First-principles data

triclinic C$_{14}$H$_{13}$N$_5$OZn (P$\bar{1}$) by r2SCAN+rVV10 -> EFG V$_{zz}$ (Zn) 5.25 ×10²¹ V/m², (V$_{xx}$ − V$_{yy}$)/V$_{zz}$ at the Zn site 0.31, abs(C$_Q$) for Zn 15.5 MHz, highest Zn NQR frequency 4.57 MHz, EFG V$_{zz}$ (O) 13.5 ×10²¹ V/m², (V$_{xx}$ − V$_{yy}$)/V$_{zz}$ at the O site 0.95
orthorhombic Sc$_6$Ru$_5$Ga (Immm) by r²SCAN -> EFG V$_{zz}$ (Ga) 2.06 ×10²¹ V/m², (V$_{xx}$ − V$_{yy}$)/V$_{zz}$ at the Ga site 0.03, abs(C$_Q$) for Ga 8.52 MHz, highest Ga NQR frequency 4.26 MHz